Computed values

Within r2SCAN meta-GGA, Ag4Al3 [P-1] (remark: metallic, and in good metals electrons carry most of the heat) is found to have a ratio of bulk modulus to shear modulus of 2.89, a longitudinal speed of sound of 4.52 km/s, a speed of sound (transverse waves) of 2.20 km/s, a Debye velocity of 2.47 km/s, a T_Debye of 290 K and a κ_min of 0.77 W/m-K. Within r2SCAN meta-GGA, Ir7Al [Fm-3m] is found to have an EFG tensor eigenvalue V_zz for Al of 0.00 ×10²¹ V/m². RbNpV₂O₈ [C2/m] was studied in HSE06 hybrid DFT, where its theoretical bandgap energy equals 2.8 eV. Within r2SCAN meta-GGA, Y2MgZn6 [P-3m1] (remark: elastically unstable) is found to have a density of 5.88 g/cm^3.